Computed values

formula	space group	functional	arithmetic mean of the Voigt and Reuss shear moduli [GPa]	VRH Young's modulus [GPa]	C11 [GPa]	C12 [GPa]	C13 [GPa]	C33 [GPa]	lab value
wurtzite gallium arsenide	#186	RPBE	36.78	89.96	109.3	34.21	19.00	123.6	GaAs (F-43m): Young's modulus = 119 GPa (single crystal); GaAs (phase not stated): shear modulus = 46.6 GPa (isotropic average)